First-principles data

Formula	Symmetry	Case	Functional	G [GPa]	Young modulus [GPa]
Ba2PbGeO6	#225	non-spin-polarized	GGA-PBE	75	184
MgPt	P4/mmm	-	r²SCAN	66.6	172